crystal	symmetry	system	functional	remark	result
ordered GaTe₀.₅Se₀.₅	P-3m1	-	PBE+D3(BJ)	-	hole conductivity effective mass (directional harmonic mean) 0.134 m_e; isotropic shear modulus μ (Hill approximation) 18.18 GPa; modulus of elasticity (Hill average) 45.17 GPa; c11 80.63 GPa; c12 21.27 GPa
ordered W₀.₅Mo₀.₅SeTe	P-6m2	biaxially strained by +1% in the (0001) plane	rev-vdW-DF2	doubtful	hole conductivity effective mass (directional harmonic mean) 1.050 m_e